Within GGA-PBE, inverse trirutile Cr2WO6 (P42/mnm, No. 136) is found to have a bulk modulus of 208 GPa.

Within PET-MAD, harmonic (on a structure that the potential relaxed and DFT didn't), orthorhombic Ti3P (Pnma, No. 62) is found to have a frequency of the softest zone-centre optic mode with a machine-learning interatomic potential (negative when imaginary) of 125 cm⁻¹, a MLIP highest zone-center phonon frequency without the non-analytical correction of 408 cm⁻¹, a minimum phonon frequency over cell-doubling q-points with a machine-learned interatomic potential (negative values denote imaginary frequencies) of 91 cm⁻¹, a frequency of the most unstable phonon mode with a machine-learned interatomic potential (negative, or 0 if all modes are stable) of 0 cm⁻¹, a highest phonon frequency from a machine-learned interatomic potential of 414 cm⁻¹ and an average phonon frequency from a machine-learning interatomic potential of 247 cm⁻¹.

Within r²SCAN, Y2Pt (Pnma) (no spin) is found to have a ρ of 8.20 g/cc, a crystal binding energy relative to isolated atoms of 5.64 eV per atom and a density of states at the Fermi level of 0.931 per eV per atom.

Within r²SCAN, triclinic Ba4Sr2Bi2O11 (P1, No. 1) is found to have a formation enthalpy of -2.31 eV per atom.